Ti₂NP (R3m); r²SCAN+SOC; near-Fermi-level density of states (DOS, window half-width ≈ 0.2 eV): 0.134 states/eV per atom
Ga2TeSe (R-3m), +3% shear strain between [11-20] and [1-100]; HSE06; near-Fermi-level density of states (DOS, window half-width ≈ 0.2 eV): 0.385 states/eV per atom; average vF: 9.887 10⁵ m/s; E_strain: 1.496 meV per atom; shear stress component: 0.633 GPa
BaAuZnIn (R3m); PBEsol; near-Fermi-level density of states (DOS, window half-width ≈ 0.2 eV): 0.733 states/eV per atom; average vF: 3.895 10⁵ m/s; modulus of rigidity (Hill average): 18.83 GPa; Young's modulus E in the Hill approximation: 50.02 GPa; elastic constant C11: 92.39 GPa; elastic constant C12: 45.36 GPa
CuAg (Pmmn), on the lattice of AuAg; HSE06; near-Fermi-level density of states (DOS, window half-width ≈ 0.2 eV): 0.236 states/eV per atom; average vF: 12.57 10⁵ m/s
IrCuMg4 (P4/mmm); r2SCAN; near-Fermi-level density of states (DOS, window half-width ≈ 0.2 eV): 0.327 states/eV per atom; ħω_p (directional average): 5.636 eV; free-carrier plasma energy in the ab plane: 5.652 eV; c-axis Drude plasma frequency: 5.603 eV; direction-averaged ρλ: 13.77 10⁻¹⁶ Ω m²; ρλ figure of merit for basal-plane transport: 13.73 10⁻¹⁶ Ω m²
Cr₃N (P6₃22); r²SCAN+rVV10; near-Fermi-level density of states (DOS, window half-width ≈ 0.2 eV): 0.880 states/eV per atom
Pd₂Tl₃ (P-3m1); optB88-vdW; near-Fermi-level density of states (DOS, window half-width ≈ 0.2 eV): 0.327 states/eV per atom
HfTe2 (P63mc), -2% biaxial strain in the (0001) plane; optB88-vdW; near-Fermi-level density of states (DOS, window half-width ≈ 0.2 eV): 0.273 states/eV per atom; E_strain: 8.338 meV per atom; direction-averaged in-plane stress σip (positive for tension): -1.977 GPa
AuAgSb4 (P2/m); PBEsol; near-Fermi-level density of states (DOS, window half-width ≈ 0.2 eV): 0.545 states/eV per atom
CSi₅ (Imm2); PBEsol; near-Fermi-level density of states (DOS, window half-width ≈ 0.2 eV): 0.081 states/eV per atom; modulus of rigidity (Hill average): 74.39 GPa; Young's modulus E in the Hill approximation: 183.9 GPa; polycrystalline Poisson's ratio ν (Hill average): 0.236; Vickers hardness (empirical model): 11.23 GPa; polycrystalline longitudinal sound velocity: 9.094 km/s
CaRu2GeAs (I4mm); rVV10; near-Fermi-level density of states (DOS, window half-width ≈ 0.2 eV): 0.578 states/eV per atom
LaNiGa (P4/nmm); optB88-vdW; near-Fermi-level density of states (DOS, window half-width ≈ 0.2 eV): 0.729 states/eV per atom
MoNi₂Al (P4/mmm), at the lattice parameters of MoRu₂Al; r2SCAN; near-Fermi-level density of states (DOS, window half-width ≈ 0.2 eV): 1.054 states/eV per atom; average vF: 3.190 10⁵ m/s
NbTe₂ (R3m); HSE06+D3(BJ); near-Fermi-level density of states (DOS, window half-width ≈ 0.2 eV): 0.664 states/eV per atom; average vF: 3.548 10⁵ m/s
VSe₄ (P4/mcc); r2SCAN; near-Fermi-level density of states (DOS, window half-width ≈ 0.2 eV): 0.313 states/eV per atom
Zr₂Ti₂GeSi (P4mm), biaxially strained by -1% in the (001) plane; OFR2; near-Fermi-level density of states (DOS, window half-width ≈ 0.2 eV): 0.845 states/eV per atom; E_strain: 3.101 meV per atom; direction-averaged in-plane stress σip (positive for tension): -2.781 GPa
C15 LaCo₂; r2SCAN; near-Fermi-level density of states (DOS, window half-width ≈ 0.2 eV): 1.034 states/eV per atom; spin polarization near the Fermi level: -44.53 %; largest on-site spin moment: 1.190 μ_B
RuRh₄Al₅ (P4/m); HSE12s+SOC; near-Fermi-level density of states (DOS, window half-width ≈ 0.2 eV): 0.126 states/eV per atom
Pt₃TeS₅ (Cm), +3% strain applied along the [010] axis; r2SCAN; near-Fermi-level density of states (DOS, window half-width ≈ 0.2 eV): 0.117 states/eV per atom
MnP-type PtSi, shear strain of +4.5% between the [010] and [100] directions; r2SCAN; near-Fermi-level density of states (DOS, window half-width ≈ 0.2 eV): 0.231 states/eV per atom; E_strain: 5.099 meV per atom; shear stress component: 2.359 GPa
PtSi₄C₄Sn (P3m1); PBEsol; near-Fermi-level density of states (DOS, window half-width ≈ 0.2 eV): 0.155 states/eV per atom
LaZnSbN (R3m); HSEsol+SOC; near-Fermi-level density of states (DOS, window half-width ≈ 0.2 eV): 0.289 states/eV per atom; average vF: 6.838 10⁵ m/s
DyIrSi₃ (I4mm), +2% strain applied along the [100] axis; r2SCAN (remark: doubtful: the cells may be in different spin or electronic states, so their differences needn't come from the stated change); near-Fermi-level density of states (DOS, window half-width ≈ 0.2 eV): 0.687 states/eV per atom; spin polarization near the Fermi level: -63.48 %; largest on-site spin moment: 4.558 μ_B; E_strain: -12.36 meV per atom; σ_uniaxial (tensile > 0): 2.936 GPa; vs experimental value: unstrained DyIrSi3 (I4mm): ordered moment = 8.7 μB (for Dy, average moment, incommensurate modulated structure, 161Dy Mossbauer)
Ba2AuO4 (I4/mmm); vdW-DF3-opt2; near-Fermi-level density of states (DOS, window half-width ≈ 0.2 eV): 0.094 states/eV per atom
Rh2CuGe (P4/mmm); MS-B86bl; near-Fermi-level density of states (DOS, window half-width ≈ 0.2 eV): 0.658 states/eV per atom; average vF: 2.833 10⁵ m/s
TaPt₂ (I4/mmm); TPSS; near-Fermi-level density of states (DOS, window half-width ≈ 0.2 eV): 0.412 states/eV per atom; average vF: 5.094 10⁵ m/s
TaNbMo6 (P4/mmm), +2% biaxial strain in the (100) plane; r2SCAN; near-Fermi-level density of states (DOS, window half-width ≈ 0.2 eV): 0.487 states/eV per atom; E_strain: 15.11 meV per atom; direction-averaged in-plane stress σip (positive for tension): 7.279 GPa
Ti2VZn (P4/mmm); rVV10; near-Fermi-level density of states (DOS, window half-width ≈ 0.2 eV): 1.486 states/eV per atom; average vF: 2.362 10⁵ m/s
WSn₂S₅Te (P3m1); HSE06+D3(BJ); near-Fermi-level density of states (DOS, window half-width ≈ 0.2 eV): 0.130 states/eV per atom
SnTeH₂ (R-3m); rSCAN; near-Fermi-level density of states (DOS, window half-width ≈ 0.2 eV): 0.383 states/eV per atom
BaPtSn2Si (I4mm); r2SCAN; near-Fermi-level density of states (DOS, window half-width ≈ 0.2 eV): 0.291 states/eV per atom
Sc₂AuAl₃ (Pmm2); GAM; near-Fermi-level density of states (DOS, window half-width ≈ 0.2 eV): 0.581 states/eV per atom